Simulation summary

PBEsol ΔSCF on r2SCAN+rVV10 geometries gives a surface O atom (bonded to Si, and to Zn of the adsorbate; 0.4 Å below the adsorbate-free surface's top heavy atom) beside the adsorbed product of the step O-ZnCl* + H → O-Zn* + HCl (earlier: ZnCl2 binds at O-H and loses Cl as HCl) on α-cristobalite SiO2(101) surface with 4.9 single silanol groups per nm² (surface coverage 0.61 nm⁻²) (remark: its lab check passed, but had no case like this; the product may have lower forms) an O 1s BE (vs. E_vac of the adsorbate-free surface, one-point calibration to experiment) of 536.45 eV and a binding energy offset of the oxygen 1s photoemission peak from the substrate's own peak of -1.49 eV.